We ran B2GP-PLYP-D3(BJ)//ωB97X-D3(BJ) on the BI₂⁺ + H + 2e⁻ channel in electron ionization of gaseous BHI₂ (remark: not checked against measurements) and found that its thermodynamic threshold (T = 0 K) is 10.94 eV.
We ran r2SCAN+rVV10 on Pca2₁ ZrO₂ with 6.25% Ti on the cation sites ((001) epitaxial film, biaxial strain of -2%, alloy modelled by one Zr₃₀Ti₂O₆₄ SQS, spatially uniform switching by oxygen transit through the metal planes, via Pbcm) and found that its transition-state volume per cation is 32.39 Å3 and its theoretical E_gap (at the transition state) is 3.54 eV.
When an interstitial As atom (Asᵢ) in magnesium oxide (Fm3̄m, no. 225) is calculated with HSE (remark: a lower state may be missing; the host's gap may be too narrow; this method missed its lab check), the (+1/+3) level relative to the valence band maximum is 3.38 eV, the (+1/+3) level's depth below the conduction band minimum is 3.16 eV, the (-1/+1) level relative to the valence band maximum is 3.89 eV and the (-1/+1) level's depth below the conduction band minimum is 2.65 eV.
When a Ga atom (bonded to 6 O; 3.62 Å from the defect) at an O vacancy holding two H (charge +2; as one H on metal and a hydroxyl; the missing O was bonded to 4 Ga; nearest metals Ga at 1.8 Å, Ga at 2.0 Å, Ga at 2.2 Å, Ga at 2.2 Å and Ga at 3.3 Å) in amorphous In-Ga oxide (In:Ga = 1:2) is calculated with HSE06 on r2SCAN geometries (remark: such values missed their lab check; a learned potential made the glass), the C_Q(⁷¹Ga) is -28.3 MHz.